First-principles data

Ca4Zn (I4/m) / PET-OMAD-S (machine-learned potential) (remark: without LO-TO splitting) / highest zone-center phonon frequency 168 cm⁻¹
stannite CdCu$_{2}$GeTe$_{4}$, [001] axis strained uniaxially by -1.6% / PET-OMat-S+D3(BJ) (machine-learned potential) (remark: without LO-TO splitting) / highest zone-center phonon frequency 229 cm⁻¹
La$_{2}$NiP$_{2}$ (I4/mmm, tetragonal), biaxially strained by +1.5% in the (100) plane / CHGNet 0.3.0 (machine-learned potential) (remark: without LO-TO splitting) / highest zone-center phonon frequency 339 cm⁻¹
AlNaSe$_{3}$SnTe (P1, triclinic), P = 2 GPa / DFT-r2SCAN (remark: without LO-TO splitting) / highest zone-center phonon frequency 390 cm⁻¹
SnWS4 (P2/m) / rVV10 (remark: without LO-TO splitting) / highest zone-center phonon frequency 345 cm⁻¹
CoGeMnZr (F$\bar{4}$3m, cubic), biaxially strained by +3% in the (001) plane / DFT-HSE06 (remark: without LO-TO splitting) / highest zone-center phonon frequency 278 cm⁻¹
ScAlSn (Cmcm) / PET-OMat-S (machine-learned potential) (remark: without LO-TO splitting) / highest zone-center phonon frequency 286 cm⁻¹
CsGeI$_{6}$Sb (P312, trigonal) / r2SCAN+D3(BJ) (remark: without LO-TO splitting) / highest zone-center phonon frequency 164 cm⁻¹
Al$_{2}$Se$_{4}$Te (I4/m, tetragonal), P = 0.5 GPa / DFT-r2SCAN (remark: without LO-TO splitting) / highest zone-center phonon frequency 420 cm⁻¹
CNTi$_{2}$W$_{2}$ (I$\bar{4}$m2, tetragonal) / SevenNet-l3i5 (machine-learned potential) (remark: without LO-TO splitting) / highest zone-center phonon frequency 673 cm⁻¹
CaHf$_{2}$N$_{4}$Sr (P4mm, tetragonal) / DFT-PBEsol (remark: without LO-TO splitting) / highest zone-center phonon frequency 743 cm⁻¹
Be2Mg2Se3Te (R3m) / DFT-PBEsol (remark: without LO-TO splitting) / highest zone-center phonon frequency 544 cm⁻¹
Al$_{2}$NbRu$_{3}$ (Cmmm, orthorhombic) / DFT-PBEsol (remark: without LO-TO splitting) / highest zone-center phonon frequency 346 cm⁻¹
H$_{4}$K$_{4}$PdPt (Cmmm, orthorhombic) / PET-MAD-S 1.6 (machine-learned potential) (remark: without LO-TO splitting) / highest zone-center phonon frequency 1959 cm⁻¹
Cu$_{4}$K$_{4}$S$_{3}$Se (Imm2, orthorhombic), (010) biaxial strain, ε$_{∥}$ = +2.4%, ε$_{⊥}$ = 0 / DFT-r2SCAN (remark: without LO-TO splitting) / highest zone-center phonon frequency 277 cm⁻¹
Co$_{4}$FeTi$_{3}$ (Im$\bar{3}$m, cubic) / PET-OMat-S (machine-learned potential) (remark: without LO-TO splitting) / highest zone-center phonon frequency 300 cm⁻¹
PtS$_{6}$Se$_{2}$Sn$_{3}$ (P3m1, trigonal), [11$\bar{2}$0] axis strained uniaxially by +1.2% / r2SCAN+D3(BJ) (remark: without LO-TO splitting) / highest zone-center phonon frequency 356 cm⁻¹
Al$_{5}$As$_{5}$GaN (P3m1, trigonal) / DFT-r2SCAN (remark: without LO-TO splitting) / highest zone-center phonon frequency 727 cm⁻¹
gamma-GeTe (Pnma, orthorhombic), biaxially strained by +3% in the (001) plane / rVV10 (remark: without LO-TO splitting) / highest zone-center phonon frequency 148 cm⁻¹ [measured: unstrained GeTe (rhombohedral, R3m): highest zone-centre phonon = 122 cm⁻¹ (A1 mode, Raman)]
P$_{4}$Sc$_{3}$V (P3m1, trigonal) / DFT-HSE06 (remark: without LO-TO splitting) / highest zone-center phonon frequency 384 cm⁻¹
Cu$_{2}$MgPt (P4/mmm, tetragonal) / DFT (LDA) (remark: without LO-TO splitting) / highest zone-center phonon frequency 339 cm⁻¹
Al$_{2}$Ni$_{3}$PdTi$_{2}$ (P$\bar{4}$m2, tetragonal) / PET-OMat-S (machine-learned potential) (remark: without LO-TO splitting) / highest zone-center phonon frequency 324 cm⁻¹
GeO$_{4}$Sn (I$\bar{4}$m2, tetragonal) / DFT-PBEsol (remark: without LO-TO splitting) / highest zone-center phonon frequency 782 cm⁻¹
Co$_{4}$MoTi$_{6}$W (I4/mmm, tetragonal) / PET-OMat-S (machine-learned potential) (remark: without LO-TO splitting) / highest zone-center phonon frequency 310 cm⁻¹